ScRu2P2 in I4/mmm, (100) surface, 4.0 Å film
functional: r2SCAN+SOC
work function: 4.7 eV

YTi2Co3 in P4/mmm, vanadium-on-Ti substitution, sublattice concentration 1/8
functional: SOGGA
remark: doubtful: it includes the strain energy of another functional's geometry
substitution energy: 1.6 eV